Calculations on the gas-phase proton-transfer reaction RhClF₅ + HCl → RhCl₂F₄ + HF with transition-state theory with Eckart tunneling on PW6B95-D3(BJ)//ωB97X-D3(BJ) (remark: the same calculation in ωB97M-V missed its lab check on rates; in ωB97M-V at 300 °C it's limited by collisions, so only an upper bound; overstated, as the saddle lies below the reactants; another path may be far faster) yield a log10 k$_{HPL}$ at 100 °C (k in cm³/molecule/s) of -9.4, a log10 k$_{HPL}$ at 200 °C (k in cm³/molecule/s) of -9.4, a log10 k$_{HPL}$ at 300 °C (k in cm³/molecule/s) of -9.5 and a log10 k$_{HPL}$ at 400 °C (k in cm³/molecule/s) of -9.6.
With binary-encounter-Bethe (BEB) theory on G0W0 levels//ωB97X-D3(BJ), we obtain for gaseous Ir(MeCp)(cod) (name: (1,5-cyclooctadiene)(methylcyclopentadienyl)iridium) (remark: not checked against measurements) a Maxwell-averaged electron ionisation rate coefficient ⟨σv⟩ at T$_{e}$ = 2 eV of 2.7e-15 m³/s, a Maxwell-averaged electron ionisation rate coefficient ⟨σv⟩ at T$_{e}$ = 3 eV of 1.6e-14 m³/s, a Maxwell-averaged electron ionisation rate coefficient ⟨σv⟩ at T$_{e}$ = 5 eV of 8.2e-14 m³/s and a Maxwell-averaged electron ionisation rate coefficient ⟨σv⟩ at T$_{e}$ = 10 eV of 3.6e-13 m³/s.
With r2SCAN-D4/SMD//B3LYP-D4, we obtain for H$_{3}$PO$_{4}$ attack on an Al(OH)$_{2}$(H$_{2}$O)-NH$_{2}$ cluster representing AlN with Al–N bond rupture in aqueous medium (3 further explicit waters, etchant at 1 mol/L, a path on which the metal first binds the new group) (remark: this method missed its lab check; includes the metal's uptake of water; the metal may hold too few waters) a Gibbs energy change ΔG for forming the prereaction complex from the separated reactants at 25 °C of -26.9 kJ/mol, a free energy of the Al–O bond-forming transition state TS1 relative to the isolated reactants at 25 °C of 3.9 kJ/mol, a Gibbs energy with respect to the infinitely separated reactants of the intermediate with the bond intact and a new group other than water coordinated to the metal at 25 °C of -49.7 kJ/mol, a G(TS2) − G(separated reactants) for Al–N bond breaking with H transfer at 25 °C of -8.4 kJ/mol and a ΔG$_{PC}$ relative to isolated reactants (T = 25 °C) of -53.5 kJ/mol.
With r2SCAN+rVV10//rev-vdW-DF2, we obtain for the reaction Ru(Me-amd)2(CO)2* → Ru(Me-amd)(CO)2* + Me-amd* on Al-terminated RuAl(100) precovered with 1.9 CH3CH(CH2)CH3 per nm² (1.61 nm² cell, Me-amd: N,N'-dimethylacetamidinate) (remark: the same calculation in rev-vdW-DF2 missed its lab check on clean surfaces' barriers; the barrier may be far too high, as the path may not begin at the reactant's lowest pose; the clean surface was searched harder than the layer; DFT didn't follow the whole path; the clean surface's value is doubtful; it binds differently on the clean surface) a coverage-induced shift of the transition-state energy from its clean-surface value, both relative to the gas phase of -0.47 eV.
With r2SCAN meta-GGA, we obtain for an O atom (bonded to 2 Ga and 1 Zn; 3.01 Å from the defect) at an O vacancy holding two H (charge 0; as two H on metals; the missing O was bonded to 2 Ga and 1 Zn; nearest metals Ga at 1.8 Å, Ga at 2.1 Å, Zn at 2.1 Å, Ga at 3.5 Å and Zn at 3.7 Å) in a-Ga-Zn-O (cation ratio Ga:Zn = 1:1) (remark: such values missed their lab check; a learned potential made the glass) a C_Q(¹⁷O) of 6.49 MHz and a quadrupolar asymmetry parameter η$_{Q}$ of 0.35.
Calculations on a Co atom (in C2HCoO2; bonded to H and 2 C, and to 3 Si of the surface) of the adsorbed product of the step Si-H* + CoCp(CO)2 → Si-Co(CO)2* + CpH on H-terminated Si(100)-(2×1) (one H per dimer atom) (coverage 0.85 per nm²) with PBEsol ΔSCF on r2SCAN+rVV10 geometries (remark: not checked against measurements; the product may have lower forms; less sure for a transition metal in a compound) yield a Co 2p3/2 core-level shift relative to Co bonded to 7 C in gas-phase CpCo(CO)2 of -2.29 eV.
Calculations on the vapor-phase conversion of CoCl$_{2}$ and Al(C$_{2}$H$_{5}$)$_{3}$ into Co(C$_{2}$H$_{5}$)Cl and Al(C$_{2}$H$_{5}$)$_{2}$Cl by exchange of ligands with PBE0-D3(BJ)//ωB97X-D3(BJ) (remark: not checked against measurements) yield a 298 K reaction enthalpy of -14.4 kJ/mol.
Calculations on the surface reaction SiHCl$_{3}$(ads) → SiHCl$_{2}$(ads) + Cl(ads) on NiSi(111) (Ni/Si termination, Ni precoverage 7.8 nm⁻²) (1.16 nm² cell) with r2SCAN+rVV10//rev-vdW-DF2 (remark: the same calculation in rev-vdW-DF2 missed its lab check on clean surfaces' barriers; an adsorbed state may be short-lived; only an estimate, as no saddle converged) yield a reverse activation barrier from the separately adsorbed products of 1.36 eV.
With r2SCAN+rVV10, we obtain for a C atom (in C2H5; bonded to 3 H and C; one of 2 alike) of reacted GaEt3 (split into C2H5Ga (on N) and 2 × C2H5 (on Si)) on pristine (0001) facet of β-phase Si$_{3}$N$_{4}$ (coverage 0.67 per nm²) (remark: the surface is metastable, as it has a lower form; other products may be lower) a length of the C–H bond of 1.09 angstrom, a d(C–C) of 1.53 angstrom and a vertical position with respect to the top non-H surface atom prior to adsorption of 2.6 angstrom.
With DD-RSH-CAM, we obtain for the Ag$_{i}$ defect in rhombohedral lanthanum aluminum oxide (remark: the guest may have taken a host atom's site) a distance between Ag and its nearest neighbor O in the -1 charge state of 2.26 angstrom.
With HSE06 on r2SCAN geometries, we obtain for an O atom (bonded to 1 Ga and 3 Zn; 2.32 Å from the defect) at interstitial H (charge -1; as H on metal; nearest metals Ga at 1.6 Å, Zn at 2.3 Å, Zn at 2.4 Å, Ga at 2.7 Å and Zn at 3.1 Å) in a-InGaZnO (In:Ga:Zn = 1:3:2) (remark: such values missed their lab check; a learned potential made the glass; usually not the lowest form at this charge) a C_Q(¹⁷O) of 2.96 MHz.
With r2SCAN meta-GGA, we obtain for diffusion of the pair of substitutional Zn and a vacancy on Si sites along the (131) twin boundary in C54 TiSi2 (with a the shortest axis and c the longest) (remark: not checked against measurements) a segregation energy of the defect from the TiSi$_{2}$ lattice interior (negative = trapped at the boundary) of -1.62 eV.
Calculations on the (N$_{O}$ + Ti$_{Hf}$) complex in hafnium orthosilicate in I4$_{1}$/amd, no. 141 (charge 0, spin 1/2, about Cs symmetry, nucleus: O with 1 Si at 1.63 Å and 2 Hf at 2.11 to 2.28 Å, 2.86 Å from the atom with the most spin, mean of 2 alike) with r2SCAN on HSE06 geometries (remark: the sign means little, as η is near 1) yield a ¹⁷O C$_{Q}$ of 2.53 MHz.
Calculations on an O atom (bonded to C and Si) of intact adsorbed SiMe(OMe)3 on Cu(111) (clean surface) (coverage 1.14 per nm²) with RPBE ΔSCF on r2SCAN+rVV10 geometries (remark: its lab check passed, but had no case like this; the hole is probably overscreened in this small cell; a charge-transfer final state, so the main line may lie higher) yield an O 1s binding energy (referenced to the Fermi level, calibrated to one measured line) of 533.26 eV.
With harmonic transition-state theory on optB88-vdW//rev-vdW-DF2, we obtain for the reaction RhCp(CO)2* + O* → RhCp(CO)* + CO2* on Rh(111) (remark: the same calculation in rev-vdW-DF2 missed its lab check on barriers; an adsorbate's ring lies on the surface, and has nearly left its metal; a lower path, on which other bonds change too, may exist) a common logarithm of the rate constant of the back reaction in s⁻¹ per site, at 300 °C and unit coverages of 3.0.
With DD-r2SCAN, we obtain for the V$_{Ga}$ defect in zincblende gallium(III) phosphide in F$\bar{4}$3m, no. 216 (net spin 3 μB at charge 0 and 2 μB at charge -1) (remark: the spin is unsure) a mass-weighted displacement ΔQ between charge states 0 and -1 of 3.04 amu^½ Å and a maximum displacement of any atom between the q = 0 and q = -1 geometries of 0.24 angstrom.
With DFT (PBEsol), we obtain for the band of the bend of OH bonded to Hf and Si (one mode per cell) at the reacting site before the step O-HfBr3* + H2S → O-HfBr2(SH)* + HBr (earlier: HfBr4 binds at O-H and loses Br as HBr) on hydroxylated α-cristobalite SiO$_{2}$(101) (single silanols, 4.9 OH/nm²) (1.6 nm² cell) (remark: not checked against measurements) a surface-normal component of the infrared intensity per cell of 75 km/mol.
Calculations on brittle cleavage parallel to the (10$\bar{1}$4) crystallographic plane of silicon carbide in P6$_{3}$mc, no. 186 (4H polytype, cut between atomic planes 0.16 Å apart, with Si outermost on one side and C on the other) with r2SCAN meta-GGA yield a rigid decohesion energy at an opening of 1.05 Å of 6.108 J/m^2, a rigid decohesion energy at an opening of 1.4 Å of 7.679 J/m^2, a rigid decohesion energy at an opening of 1.9 Å of 8.751 J/m^2, a rigid decohesion energy at an opening of 2.6 Å of 9.238 J/m^2 and a rigid decohesion energy at an opening of 3.6 Å of 9.344 J/m^2.
With LAK on r2SCAN geometries, we obtain for an In atom (bonded to 6 O; 2.77 Å from the defect) at interstitial H (charge +1; as a hydroxyl; nearest metals In at 2.6 Å, In at 2.6 Å, In at 2.6 Å, In at 2.8 Å and In at 3.2 Å) in a-In-Ga-O (cation ratio In:Ga = 3:1) (remark: such values missed their lab check, which had only other elements; a learned potential made the glass; includes a lasting rearrangement of the glass; the sign means little, as η is near 1) a ¹¹⁵In quadrupole coupling C_Q (eQV_zz/h) of -118 MHz.
Calculations on interstitial Ag in BN in F-43m with r2SCAN meta-GGA (remark: the spin is unsure; a lower state may be missing; the guest may have taken a host atom's site) yield an unpaired electron number in the q = +1 state of 0.0 and an unpaired electron number in the q = -1 state of 0.0.
Calculations on S on O's site next to Sc on Hf's site in monoclinic HfO2 in P21/c (charge 0, spin 1/2, on the O site with 3 Hf at a mean 2.08 Å, about C1 symmetry, nucleus: O with 3 Hf at 2.07 to 2.13 Å, 2.62 Å from the atom with the most spin) with DD-PBE0 on HSE06 geometries (remark: this charge is never the stable one) yield a ¹⁷O isotropic hyperfine coupling constant of -5.01 MHz, an A$_{dip}$(¹⁷O) (A∥ = A$_{iso}$ + 2A_dip) of -3.93 MHz, a ¹⁷O C$_{Q}$ of -1.34 MHz and a Voronoi atomic spin population ρ of 0.023 electrons.
Calculations on the reaction O-H* + WF6 → O-WF5* + HF (first ligand exchange) on hydroxylated bixbyite In2O3(111), with 3.4 bridging OH per nm² (1.78 nm² cell) with transition-state theory on HSE06-D3(BJ)//r2SCAN+rVV10 (remark: r2SCAN+rVV10 missed its lab check on barriers; other bonds change too; the products lie above the transition state) yield a log10[k(100 °C)/s⁻¹], starting from the adsorbed state of 3.7, a log10[k(200 °C)/s⁻¹], starting from the adsorbed state of 5.7, a log10[k(300 °C)/s⁻¹], starting from the adsorbed state of 6.9 and a log10[k(400 °C)/s⁻¹], starting from the adsorbed state of 7.8.
Calculations on a Ga atom (with a share of the trapped electrons; neighbours O at 1.87, 1.97 and 2.04 Å; nearest metal Ga at 2.54 Å; 3.99 Å from the defect) at an O vacancy holding one H (charge -1; as H on metal; the missing O was bonded to 2 In and 2 Ga; nearest metals Ga at 1.9 Å, In at 2.1 Å, In at 2.2 Å, Ga at 2.3 Å and Ga at 3.6 Å) in a-In-Ga-O (cation ratio In:Ga = 1:1) with r2SCAN meta-GGA (remark: a learned potential made the glass; metals trap two of the electrons, and in HSE06 such forms are almost never as stable as charge +1) yield a gain ΔN$_{s}$ in sphere-integrated s-state occupation, referenced to the same atom in the defect-free system of 0.16.
With HSE06 hybrid DFT, we obtain for defect complex V_O + 2 H near the heterointerface of an amorphous La$_{2}$O$_{3}$ film on amorphous HfO$_{2}$ (0.5 Å into the amorphous HfO2 from interface 1) (remark: one site in one model; a lower structure may be missing; the passivant doesn't stay bonded at the defect; includes a wider rearrangement of the stack; its depth differs with its charge; not checked against measurements) an E$_{b}$ (positive = bound) vs. 2 isolated interstitial H atoms 3.5 Å into a-HfO$_{2}$, E$_{F}$ at the VBM of a-La$_{2}$O$_{3}$ of 1.16 eV.
Calculations on the reaction Ta(NtBu)(NEt2)3 → Ta(NtBu)(NEt2)2* + NEt2* (dissociative adsorption) on bare TiN(100) facet (1.16 nm² cell) with r2SCAN+rVV10 (remark: this method missed its lab check on barriers; crowded by its periodic images) yield an activation energy with respect to the adsorbed reactant of 1.60 eV, a TS energy vs. separated reactants of -1.33 eV, an activation energy for the back reaction of 0.94 eV and an overall energy barrier (largest rise from any state to a later one) of 1.60 eV.
Calculations on a free-standing 0.2 nm thick (100) film of Nb3Al in Pm-3n (1 atomic layer, both faces Al/Nb-terminated) with r2SCAN meta-GGA (remark: not checked against measurements; magnetic here, unlike the bulk, perhaps spuriously) yield an excess energy with respect to bulk at 0 K with metallic aluminum as the reference for surplus atoms of 2.627 eV atom⁻¹ and an excess energy normalised by nominal surface area (T = 0 K, extra atoms referred to aluminum metal) of 2.33 J/m^2.
With HSE06 hybrid DFT, we obtain for Li on Ga's site next to interstitial Be in wurtzite GaN in P63mc (charge +1, spin 1/2, about Cs symmetry, nucleus: Li with 4 N at 1.91 to 1.98 Å, 1 Be at 1.93 Å and 3 Ga at 2.28 to 2.40 Å, part of the defect, 1.93 Å from the atom with the most spin) a smallest-magnitude principal value of the ⁷Li hyperfine tensor of 13.5 MHz, an intermediate-magnitude principal component of the ⁷Li HFC tensor of 13.5 MHz and a largest-magnitude principal value of the ⁷Li hyperfine tensor of 27.2 MHz.
With optB86b-vdW on r2SCAN geometries, we obtain for Pd migration by the interstitial mechanism in Ta in Im-3m (remark: the same calculation in r2SCAN missed its lab check) a highest saddle-point energy relative to the substitutional solute of 4.40 eV.
Calculations on a Si vacancy with added 3 H near the interface of Si$_{2}$N$_{2}$O on Si(001) (3.5 Å into the Si from interface 1) with HSE06 hybrid DFT (remark: one site in one model) yield an integrated spin density in charge state -1 of 0.00 μB.
Calculations on the reaction Si-O + H2 → Si-H + H-O of one molecule with one Si-O bond in a-MgSiO$_{3}$ (at one 1.65 Å bond picked for a low transition state, with the attacked Si bonded to 4 O, and the leaving O to 1 Si and 2 Mg at angles of 93° and 113° to the bond) with rev-vdW-DF2 on r2SCAN+rVV10 geometries (remark: barely checked against measurements; a learned potential made the glass; other bonds change too; probably about 0.2 eV too low, to judge by coupled cluster on molecules; the search is unsure in glasses with a metal; the highest of 2 saddles) yield a saddle-point energy (isolated molecule + pristine glass taken as zero) of 1.56 eV and an E$_{TS}$ − E(lowest state of the molecule beside the bond) of 1.38 eV.
With r2SCAN+rVV10, we obtain for the etch step CF3I(g) → CF2 (on 1 Al) + F (on 1 Al) + I (on 1 Al), where the CF2 is held only through its F, with no bond from its C to the surface (CF3I breaking its C-I bond) on bare (10$\bar{1}$0)-oriented AlN substrate (0.93 nm² cell) (remark: a far lower form of the product probably exists) a shift in the cell's outward dipole moment in the adsorbed-product state, referenced to the surface before the step of -0.08 e Å.
Calculations on a Ga atom (with a share of the trapped electrons; neighbours O at 1.83, 1.88 and 1.94 Å; nearest metal Zn at 2.40 Å; 1.74 Å from the defect) at an O vacancy (charge 0; the missing O was bonded to 1 Ga and 2 Zn; nearest metals Zn at 1.5 Å, Ga at 1.7 Å, Zn at 1.9 Å, Ga at 3.2 Å and In at 3.6 Å) in a-InGaZnO (In:Ga:Zn = 1:4:1) with r2SCAN meta-GGA (remark: a learned potential made the glass; includes a lasting rearrangement of the glass) yield a gain ΔN$_{s}$ in sphere-integrated s-state occupation, referenced to the same atom in the defect-free system of 0.08.